{"compound": "spinel Mg2VO4", "system": "Pt at the vanadium position (Pt_{V}), 1 out of 4", "method": "DFT-PBEsol", "lattice parameter a [Å]": 8.418, "⟨d⟩ from the doped site to its 4 NNs [Å]": 2.080, "relative variation of the volume per atom [%]": 3.298}
{"compound": "ordered W0.5Mo0.5Si0.5Ge1.5", "space_group": "Cm", "method": "DFT (r2SCAN)", "lattice parameter a [Å]": 8.737, "b-axis length [Å]": 3.291, "cell parameter along the c axis [Å]": 6.592}
{"compound": "Cu2GeS3", "space_group": "Cmc21", "method": "hybrid DFT (HSE06)", "lattice parameter a [Å]": 11.19, "b-axis length [Å]": 6.498, "cell parameter along the c axis [Å]": 6.166, "crystal density [g/cc]": 4.386, "⟨dNN⟩ [Å]": 2.244, "minimum atomic pair distance r_min [Å]": 2.187, "observed": "Cu2GeS3 (cubic, F-43m): density 4.36 g/cm³ (X-ray density, X-ray diffraction)"}
{"compound": "6H-perovskite NaBa3Ru2O9", "system": "Sb at the Ru position (Sb_{Ru}), 1 out of 4", "method": "DFT (r2SCAN)", "remark": "not the ground state", "lattice parameter a [Å]": 5.900, "cell parameter along the c axis [Å]": 14.58, "⟨d⟩ from the doped site to its 6 NNs [Å]": 1.996, "relative variation of the volume per atom [%]": 1.744}